DFT results

* Os3Cr [Pmmn, #59]: HISS lowest optical phonon at the zone centre (negative if imaginary) 100.1 cm⁻¹
* NiAg3InBi [P3m1]: PET-OMat-S (machine-learned potential) lowest optical phonon at the zone centre (negative if imaginary) 52.69 cm⁻¹
* AlLiAuSc [F-43m, #216]: HSE lowest optical phonon at the zone centre (negative if imaginary) 176.2 cm⁻¹
* Cs2MgSiTeSe3 [Cm, #8]: GGA-PBEsol lowest optical phonon at the zone centre (negative if imaginary) 36.56 cm⁻¹